Calculated properties

the gas-phase dissociative ionization e⁻ + PMe2(tBu) → PMe(tBu) + CH3⁺ + 2 e⁻ by B2GP-PLYP-D3(BJ)//ωB97X-D3(BJ) (remark: not checked against measurements) -> thermochemical threshold Eth(0 K) 12.80 eV
gas-phase dissociative ionization e⁻ + TaCl4(Me-amd) → TaCl3(Me-amd) + Cl⁺ + 2 e⁻, Me-amd: N,N'-dimethylacetamidinato by ωB97M-V//ωB97X-D3(BJ) (remark: not checked against measurements) -> thermochemical threshold Eth(0 K) 16.77 eV
gas-phase ion-pair formation e⁻ + S(NEt2)2 → S(NEt2)⁻ + NEt2⁺ (rearranged) + e⁻ by PBE0-D3(BJ)//ωB97X-D3(BJ) (remark: not checked against measurements) -> thermochemical threshold Eth(0 K) 5.91 eV
gas-phase dissociative electron attachment e⁻ + SnMe2(iPr) → SnMe(iPr) + CH3⁻ by CCSD(T)//ωB97X-D3(BJ) (remark: not checked against measurements) -> thermochemical threshold Eth(0 K) 1.65 eV
gas-phase dissociative electron attachment e⁻ + VEt3(OH) → VEt3⁻ (rearranged) + OH by PBE0-D3(BJ)//ωB97X-D3(BJ) (remark: not checked against measurements) -> thermochemical threshold Eth(0 K) 3.43 eV
gas-phase ion-pair formation e⁻ + YCl3(PMe3) → YCl2(PMe3)⁺ + Cl⁻ + e⁻ by r2SCAN-D4//ωB97X-D3(BJ) (remark: not checked against measurements) -> thermochemical threshold Eth(0 K) 7.36 eV
gas-phase dissociative electron attachment e⁻ + Cr(CO)4(PMe3) → Cr(CO)4⁻ + PMe3 by PBE0-D3(BJ)//ωB97X-D3(BJ) (remark: not checked against measurements) -> thermochemical threshold Eth(0 K) 0.22 eV
gas-phase ion-pair formation e⁻ + RuCpEt → RuEt⁺ (rearranged) + Cp⁻ + e⁻ by CCSD(T)//ωB97X-D3(BJ) (remark: not checked against measurements; some of this molecule's thresholds have a large triples correction) -> thermochemical threshold Eth(0 K) 9.49 eV